Crystal & Symmetry & Functional & E$_{form}$ [eV atom⁻¹] \\
\hline
orthorhombic ordered W$_{0.5}$Mo$_{0.5}$Se$_{2}$ & No. 51 & r2SCAN+rVV10 & -0.69 \\